compound & space group & functional & remark & formation energy referenced to the Imm2 phases of Ag$_{2}$GeS$_{2}$Te and Cu$_{2}$GeS$_{2}$Te [meV atom⁻¹] \\
\hline
CuAg$_{3}$Ge$_{2}$S$_{4}$Te$_{2}$ & P1, triclinic & HSE06 & doubtful: it includes the strain energy of another functional's geometry & 3.347 \\